compound	space group	functional	heat of formation [eV/atom]	observed
Sb4O2TeSeS2	Cm	HSE06+D3	-0.57	-
Cu2WO4	P-1	DFT-r2SCAN	-1.49	-
Au$_2$Pd$_4$Ag$_4$Po$_4$Te$_7$	R$\bar{3}$m	r2SCAN+rVV10	-0.14	-
beta-HBO$_2$	-	DFT-r2SCAN	-2.01	formation enthalpy = -190 kcal/mol (II, 298.15 K)